First-principles data

1. ZrV₃C₄ in R3̄m, O_C defect (next to 6 V), 1 out of 16: HSE06 electronic DOS in a window of about ±0.4 eV centered on the Fermi energy 0.290 states/eV per atom
2. TiTa₂NbC₄ in P4mm, (1 1 0) surface, 11.0 Å thin film: HSEsol work function Φ 3.62 eV
3. ordered Al₀.₅Ga₀.₅N in P3m1: r2SCAN cell length a 3.146 Å, c-axis lattice parameter 10.19 Å
4. Nb₃Au₂ in I4/mmm, Ga_Au defect, 1 out of 10: PBEsol substitutional energy -0.07 eV
5. ordered In₀.₃₇₅Ga₀.₆₂₅N in Pm: HSE06 cell length a 5.374 Å, cell length b 3.303 Å, c-axis lattice parameter 11.55 Å
6. Sc4Te5Se in C2: SevenNet-l3i5+D3(BJ) (machine-learned potential) aggregate shear-wave velocity VS 1.844 km s⁻¹, Debye characteristic temperature from elastic data 202.8 K
7. ordered Ga₀.₅Al₀.₅Sb in Pmn2₁, (1 0 0) surface, 13.0 Å thin film: LAK VBM depth below vacuum 4.91 eV
8. La2Pt3InGa4 in P-4m2, neutral In-on-La antisite, 30-atom cell, from the pure elements: PBEsol formation energy 3.25 eV